Calculated properties

According to r2SCAN, Al_Zr point defect close to the interface of amorphous ZrO2 on amorphous Al2O3 (2.7 Å into the amorphous ZrO2 from interface 1, at a site bonded to 8 O, Fermi level at the VBM of amorphous ZrO2, against fcc Al and hcp Zr) (remark: one site in one model; not converged with the cell's size; not checked against measurements) has a formation energy (charge -1) of 4.95 eV.

At the rev-vdW-DF2 level, Al(EtCp)(CH3) adsorbed on Al-terminated Ni2Al3(10-11) (remark: this method missed its lab check; an adsorbate's ring lies on the surface, and has nearly left its metal) shows a formation energy (against Al(s), CH4(g) and H2(g)) of 6.19 eV.

At the r2SCAN level, interstitial Ga near the interface in model 2 of a-SiO2 on a-InGaZnO4 (2.3 Å into the amorphous SiO2 from interface 2, bonded to 5 O at charge +3, bonded to 1 O at charge +1, Fermi level at the VBM of amorphous InGaZnO4, against α-Ga) (remark: one site in one model; its depth differs with its charge; not checked against measurements) shows a formation energy (charge +2) of -2.51 eV.

According to HSE06, H interstitial close to the Si(111)/SiO2 interface (interface 1, 3.4 Å deep in a-SiO2, charge +1 with 1 O neighbours, charge -1 with 1 Si neighbours, Fermi energy at the silicon valence-band top, H2-molecule reservoir) (remark: one site in one model; includes a wider rearrangement of the stack; its rebonding leaves an atom further out short of a bond; not checked against measurements) has a formation energy (charge -1) of 2.67 eV.

According to optB88-vdW//rev-vdW-DF2, CCCHCHCO on the (100) surface of iridium (remark: the same calculation in rev-vdW-DF2 missed its lab check) has a formation energy (against CH4(g), H2O(g) and H2(g)) of 5.08 eV.

According to rev-vdW-DF2, CCHCCC on the mixed aluminum/ruthenium-terminated RuAl (110) surface (remark: this method missed its lab check) has a formation energy (against CH4(g) and H2(g)) of 6.97 eV.

According to DD-PBE0, a molecule of O2 occupying an interstice in an amorphous oxide of Ga and Zn in the atomic ratio 5:1 (mean of sites neighboring voids, ε_F at the CBM, chemical potential set by O2 gas) (remark: a learned potential made the glass; not checked against measurements, and a related check on crystals missed; without dispersion) has a formation energy (charge 0) of 1.14 eV, a formation energy (charge -1) of -0.52 eV and a formation energy (charge -2) of -1.94 eV.

At the RPBE//rev-vdW-DF2 level, SiH3 adsorbed on the silicon-terminated (112) face of tetragonal WSi2 already covered with 18.5 tungsten atoms per square nanometer (supercell area of 1.24 nm²) (remark: the same calculation in rev-vdW-DF2 missed its lab check on clean surfaces; an adsorbed state may be short-lived; the layer is metastable) shows a formation energy (against SiH4(g) and H2(g)) of -2.38 eV.

According to HSE06, interstitial H near the HfO2–InP(001) interface (In-terminated InP) (4.5 Å into the InP from interface 2, the lower cation-terminated (001) face of InP against HfO2, bonded to 1 H at charge +1, bonded to 1 In at charge -1, Fermi level at the VBM of InP, against H2 molecules) (remark: one site in one model; the defect moves or rebonds away from this site; its depth differs with its charge; not checked against measurements) has a formation energy (charge +1) of -1.64 eV.

According to r2SCAN, interstitial B near the interface of HfO2/SiO2 on Si(001) (model 2) (0.0 Å into the amorphous SiO2 from interface 3, the second interface of SiO2 with HfO2, bonded to 2 O at charge +3, bonded to 2 Hf + 1 O at charge -1, Fermi level at the VBM of Si, against α-rhombohedral B) (remark: one site in one model; not checked against measurements) has a formation energy (charge 0) of 3.29 eV.

At the r2SCAN+rVV10//rev-vdW-DF2 level, SiClOCH3 on the Si-terminated ZrSi2(021) surface (axes c < a < b) (remark: the same calculation in rev-vdW-DF2 missed its lab check) shows a formation energy (against CH4(g), H2O(g), SiH4(g), HCl(g) and H2(g)) of -1.51 eV.

According to HSE06, interstitial-type H defect near the boundary of non-crystalline Y2O3 on non-crystalline SiO2 (2.0 Å from interface 1 in a-SiO2, bonded to 1 O for q = +1 and to 1 Si for q = -1, E_F at the VBM of a-Y2O3, relative to H2 molecules) (remark: one site in one model; includes a wider rearrangement of the stack; not converged with the cell's size; not checked against measurements) has a formation energy (charge -1) of 3.27 eV.

At the HISS level, C_i near SiO2/4H-SiC on the polar (0001) and (0001̄) faces (model 3) (1.5 Å into the 4H-SiC from interface 1, the Si face, (0001), of 4H-SiC against SiO2, bonded to 2 C + 1 Si at charge +2, bonded to 1 C + 3 Si at charge -2, Fermi level at the VBM of 4H-SiC, against graphite) (remark: one site in one model; not checked against measurements) shows a formation energy (charge +2) of 2.65 eV and a formation energy (charge 0) of 4.52 eV.

At the HISS level, O interstitial close to the Ge(001)/GeO2 interface (3.8 Å into the Ge from interface 1, bonded to 2 Ge at charge 0, Fermi level at the VBM of Ge, against O2 molecules) (remark: one site in one model; not converged with the cell's size; not checked against measurements) shows a formation energy (charge 0) of -1.76 eV.

According to HSE06, Hf_Ga point defect close to the interface of amorphous HfO2 on amorphous InGaZnO4 (2.2 Å into the amorphous InGaZnO4 from interface 1, at a site bonded to 5 O, Fermi level at the VBM of amorphous InGaZnO4, against hcp Hf and α-Ga) (remark: one site in one model; a hybrid's energy for a metal is a doubtful reference; not checked against measurements) has a formation energy (charge +1) of -7.13 eV.

According to RPBE//rev-vdW-DF2, Ni(CH3CH(CH2)NCHCHNCH(CH3)CH3)(iPr-dad) adsorbed on Al-terminated NiAl(100) (iPr-dad: 1,4-diisopropyl-1,4-diazabutadiene) (remark: the same calculation in rev-vdW-DF2 missed its lab check) has a formation energy (against Ni(s), CH4(g), NH3(g) and H2(g)) of 16.58 eV.

At the r2SCAN+rVV10//rev-vdW-DF2 level, atomic O adsorbed on Si-terminated Mo3Si(110) precovered with 14.8 Si per nm² (1.35 nm² cell) (remark: the same calculation in rev-vdW-DF2 missed its lab check on clean surfaces; the surface itself rearranges; the layer has a lower arrangement that the search missed) shows a formation energy (against H2O(g) and H2(g)) of -1.75 eV and a change in adsorption energy from the clean surface (positive if weaker) of -1.15 eV.

At the optB88-vdW//rev-vdW-DF2 level, NH2NH adsorbed on Mo(110) precovered with 4.5 N(CH3)2 per nm² (1.12 nm² cell) (remark: the same calculation in rev-vdW-DF2 missed its lab check on clean surfaces; the layer rearranges into a higher form than its reference, and a lower one may exist) shows a formation energy (against NH3(g) and H2(g)) of 0.47 eV and a change in adsorption energy from the clean surface (positive if weaker) of 0.87 eV.

According to RPBE//rev-vdW-DF2, CH3CH2O* on Ru(0001) bearing 3.1 pre-adsorbed N,N′-dimethylacetamidinate (Me-amd) ligands per nm² (1.59 nm² cell, Me-amd: N,N'-dimethylacetamidinate) (remark: the same calculation in rev-vdW-DF2 missed its lab check on clean surfaces) has a formation energy (against CH4(g), H2O(g) and H2(g)) of 3.23 eV.

At the r2SCAN level, an In vacancy near the In-terminated InAs(001)/HfO2 interface (0.2 Å into the InAs from interface 2, the lower cation-terminated (001) face of InAs against HfO2, at a site bonded to 2 As + 3 O, Fermi level at the VBM of InAs, against tetragonal In) (remark: one site in one model; includes a wider rearrangement of the stack; the defect moves or rebonds away from this site; not converged with the cell's size; not checked against measurements) shows a formation energy (charge +1) of 2.07 eV and a formation energy (charge -3) of 3.30 eV.

According to r2SCAN, O interstitial in amorphous In-Ga-Zn-O (In:Ga:Zn = 3:2:1) (at a site where it rests at charge 0 as a peroxide ion, with O bonded to In at 2.11 Å, In at 2.34 Å, In at 2.56 Å, and O bonded to In at 2.17 Å, In at 2.26 Å, In at 2.31 Å, Fermi level at the conduction band minimum, against ½O2) (remark: a learned potential made the glass; not checked against measurements, and a related check on crystals missed; a single hole may be bound too weakly; one site in one model; includes a lasting rearrangement of the glass) has a formation energy (charge -1) of 0.07 eV.

At the rev-vdW-DF2 level, Ir(cyclo[CCHCHCHCH]) adsorbed on Si-terminated IrSi(011) (axes b < a < c) precovered with 15.3 Si per nm² (supercell area of 1.57 nm²) (remark: this method missed its lab check on clean surfaces; an adsorbed state may be short-lived; the layer is metastable) shows a formation energy (against Ir(s), CH4(g) and H2(g)) of 4.51 eV and a change in adsorption energy from the clean surface (positive if weaker) of -1.10 eV.

At the r2SCAN+rVV10//rev-vdW-DF2 level, CoH(PF3)3 on the mixed cobalt/silicon-terminated CoSi2 (110) surface (remark: the same calculation in rev-vdW-DF2 missed its lab check) shows a formation energy (against Co(s), HF(g), PH3(g) and H2(g)) of -8.66 eV.

According to r2SCAN, a Si vacancy near the interface of Si2N2O on Si(001) (5.2 Å into the Si from interface 1, at a site bonded to 4 Si, Fermi level at the VBM of Si, against Si) (remark: one site in one model; not checked against measurements) has a formation energy (charge +2) of 3.82 eV and a formation energy (charge 0) of 3.13 eV.

At the HSE06 (relaxed in HSE06) level, an interstitial N2 molecule in amorphous In-Ga-Zn oxide (In:Ga:Zn = 1:1:2) (relative to N2 gas with E_F at the conduction band minimum, for a void-adjacent site whose q = 0 configuration is molecular N2 with neither N metal-bound) (remark: a learned potential made the glass; not checked against measurements; without dispersion; one site in one model) shows a formation energy (charge 0) of 0.98 eV.

According to r2SCAN, a neutral N vacancy in VN (space group P-6m2) (rich limits set by the pure elements or spontaneous vacancies, ignoring other compounds) (remark: not checked against measurements; may not be converged with the cell's size) has a formation energy (N-rich) of 3.86 eV.

According to r2SCAN+rVV10//rev-vdW-DF2, atomic H adsorbed on Al/Sc-terminated Al3Sc(111) precovered with 10.3 H per nm² (2.03 nm² cell) (remark: the same calculation in rev-vdW-DF2 missed its lab check on clean surfaces) has a formation energy (against H2(g)) of -0.08 eV.

At the HSE06 level, an In vacancy near the interface of Al2O3 on cation-terminated In0.5Ga0.5As(001) (3.3 Å into the In0.5Ga0.5As from interface 2, the lower cation-terminated (001) face of In0.5Ga0.5As against Al2O3, at a site bonded to 4 As, Fermi level at the VBM of In0.5Ga0.5As, against tetragonal In) (remark: one site in one model; the defect moves or rebonds away from this site; not converged with the cell's size; a hybrid's energy for a metal is a doubtful reference; not checked against measurements) shows a formation energy (charge +3) of 1.57 eV.

According to r2SCAN+rVV10//rev-vdW-DF2, OOH on Rh(111) with 1.9 preadsorbed MeCp ligands per nm² (supercell area of 1.57 nm²) (remark: the same calculation in rev-vdW-DF2 missed its lab check on clean surfaces; an adsorbed state may be short-lived; the slab's lower magnetic state isn't used) has a formation energy (against H2O(g) and H2(g)) of 2.95 eV.

At the HSE06 (relaxed in HSE06) level, substitutional Cl on the O site in amorphous In-Ga-O (In:Ga = 1:5) (average over sites, Fermi energy at the conduction band bottom, with respect to ½Cl2 and ½O2) (remark: a learned potential made the glass; not checked against measurements) shows a formation energy (charge +1) of 2.52 eV.

At the HISS level, N_O point defect close to the interface of amorphous Al2O3 on amorphous InGaZn4O7 (0.3 Å into the amorphous Al2O3 from interface 1, at a site bonded to 1 Al + 1 Ga + 2 Zn, Fermi level at the VBM of amorphous InGaZn4O7, against N2 molecules and O2 molecules) (remark: one site in one model; includes a wider rearrangement of the stack; not checked against measurements) shows a formation energy (charge 0) of 4.91 eV.

At the rev-vdW-DF2 level, N(CH3)2 adsorbed on Si-terminated NbSi2(10-12) precovered with 5.9 C per nm² (supercell area of 1.53 nm²) (remark: this method missed its lab check on clean surfaces; the surface itself rearranges; the layer rearranges into a lower form than its reference; the search may have missed a lower arrangement of the layer; the layer is metastable) shows a formation energy (against CH4(g), NH3(g) and H2(g)) of 1.23 eV and a change in adsorption energy from the clean surface (positive if weaker) of 0.68 eV.